First-principles data

When aqueous [Sn(SO4)(H2O)3] (seesaw, singlet, ligand bound by 1 sulfuryl O; ligand, in any protonation state: sulfate) is calculated with ωB97M-V/SMD//B3LYP-D4 with 12 explicit outer waters, the total IAO charge on the outer water molecules is 0.03 e. When aqueous [Sb(C2H3O2)(OH)3]⁻ (seesaw, singlet, ligand bound by 1 carboxyl O; ligand, in any protonation state: acetate) is calculated with ωB97M-V/SMD//B3LYP-D4 with 12 explicit outer waters, the total IAO charge on the outer water molecules is -0.43 e. We ran ωB97M-V/SMD//B3LYP-D4 with 12 explicit outer waters on aqueous [Ba(C4H4O6)(H2O)7] (bicapped square antiprismatic, singlet, ligand bound by 2 alcohol OH and 1 carboxyl O, protonated at coordinated alcohol O ×2; ligand, in any protonation state: L-tartrate) and found that its total IAO charge on the outer water molecules is 0.04 e. We ran ωB97M-V/SMD//B3LYP-D4 with 12 explicit outer waters on aqueous [SrCl(OH)(H2O)5] (pentagonal bipyramidal, singlet) and found that its total IAO charge on the outer water molecules is -0.03 e. When the aqueous species Ni(C$_{2}$H$_{8}$N$_{2}$)(OH)(H$_{2}$O)$_{3}$⁺ (octahedral, triplet, ligand bound by 2 amine N; ligand, in any protonation state: ethylenediamine) is calculated with ωB97M-V/SMD//B3LYP-D4 with 12 explicit outer waters, the total IAO charge on the outer water molecules is 0.03 e. We ran ωB97M-V/SMD//B3LYP-D4 with 12 explicit outer waters on aqueous [In(C7H5O3)(OH)(H2O)4]⁺ (octahedral, singlet, ligand bound by 1 carboxyl O, protonated at phenolic O; ligand, in any protonation state: salicylate) and found that its total IAO charge on the outer water molecules is 0.33 e. When SnCl$_{6}$²⁻ (aq) (singlet octahedral complex) is calculated with ωB97M-V/SMD//B3LYP-D4 with 12 explicit outer waters, the total IAO charge on the outer water molecules is -0.30 e. We ran ωB97M-V/SMD//B3LYP-D4 with 12 explicit outer waters on the [Ta(C$_{2}$H$_{3}$O$_{2}$)$_{2}$(OH)$_{3}$] species in an aqueous medium (pentagonal bipyramidal, singlet, ligand bound by 4 carboxyl O; ligand, in any protonation state: acetate) and found that its total IAO charge on the outer water molecules is -0.02 e. We ran ωB97M-V/SMD//B3LYP-D4 with 12 explicit outer waters on the [Fe(CN)$_{2}$(H$_{2}$O)$_{4}$] species in an aqueous medium (octahedral, quintet, ligand bound by 2 C; ligand, in any protonation state: cyanide) and found that its total IAO charge on the outer water molecules is 0.28 e. We ran ωB97M-V/SMD//B3LYP-D4 with 12 explicit outer waters on [SiF$_{2}$(OH)$_{3}$]- (solvent: water) (singlet, trigonal-bipyramidal structure) and found that its total IAO charge on the outer water molecules is -0.15 e. When aqueous [Ta(NO3)(OH)4(H2O)] (octahedral, singlet, ligand bound by 1 O; ligand, in any protonation state: nitrate) is calculated with ωB97M-V/SMD//B3LYP-D4 with 12 explicit outer waters, the total IAO charge on the outer water molecules is 0.16 e. When SnF$_{6}$²⁻ (aq) (singlet octahedral complex) is calculated with ωB97M-V/SMD//B3LYP-D4 with 12 explicit outer waters, the total IAO charge on the outer water molecules is -0.39 e. We ran ωB97M-V/SMD//B3LYP-D4 with 12 explicit outer waters on the [Ni(C$_{2}$H$_{3}$O$_{2}$)(OH)(H$_{2}$O)$_{4}$] species in an aqueous medium (octahedral, triplet, ligand bound by 1 carboxyl O; ligand, in any protonation state: acetate) and found that its total IAO charge on the outer water molecules is -0.06 e. When SiO(C$_{3}$H$_{4}$O$_{3}$)(OH)$_{2}$²⁻ (aq) (tetrahedral, singlet, ligand bound by 1 alcohol O; ligand, in any protonation state: L-lactate) is calculated with ωB97M-V/SMD//B3LYP-D4 with 12 explicit outer waters, the total IAO charge on the outer water molecules is -0.62 e. We ran ωB97M-V/SMD//B3LYP-D4 with 12 explicit outer waters on aqueous [PtCl(OH)(H2O)2] (square planar, singlet) and found that its total IAO charge on the outer water molecules is 0.15 e. We ran ωB97M-V/SMD//B3LYP-D4 with 12 explicit outer waters on the aqueous [Co(C$_{5}$H$_{7}$O$_{2}$)(H$_{2}$O)$_{4}$]²⁺ ion (octahedral, quintet, ligand bound by 2 carbonyl O; ligand, in any protonation state: acetylacetonate) (remark: a ligand is largely a radical, so the oxidation state is only formal) and found that its total IAO charge on the outer water molecules is 0.43 e.